First-principles data

With MVS, we obtain for the (100) surface of In2GaP2As (I-4m2) (4.1 Å film) an electron affinity of 3.6 eV.
With HISS+SOC, we obtain for the (001) surface of MgGaAs (C2) (22.5 Å film) an electron affinity of 2.9 eV.
With HSE06 hybrid DFT, we obtain for a sheet of Hf2ZrSe6 an electron affinity of 4.8 eV.
With r²SCAN+rVV10, we obtain for the SrNiF$_{4}$ (010) surface (Cmc2$_{1}$, no. 36) (14.3 Å thick film) (remark: not the ground state) an electron affinity of 3.4 eV.